Computed values

Within DD-PBE0, low-density amorphous InGaZnO₄ (4.75 g/cm³) with an O vacancy (electron chemical potential at the CBM, ½O₂ as the reservoir) (remark: a learned potential made the glass; not checked against measurements) is found to have a formation energy spread (1σ) over sites at charge +2 of 0.68 eV and a formation energy spread (1σ) over sites at charge 0 of 0.53 eV.
an O vacancy in amorphous In-Ga-Zn oxide (In:Ga:Zn = 1:1:2) (Fermi level at the conduction band minimum, against ½O2) was studied in r2SCAN (remark: a learned potential made the glass; not checked against measurements; some of its traps are shallow in r2SCAN, and may ionise in a larger cell), where its formation energy spread (1σ) over sites at charge 0 equals 0.39 eV.
an O vacancy in amorphous In-Ga-Zn oxide (In:Ga:Zn = 3:2:1) (Fermi level at the conduction band minimum, against ½O2) was studied in HSE06 (relaxed in HSE06) (remark: a learned potential made the glass; not checked against measurements; some of its traps are shallow in r2SCAN, and may ionise in a larger cell), where its formation energy spread (1σ) over sites at charge 0 equals 0.39 eV.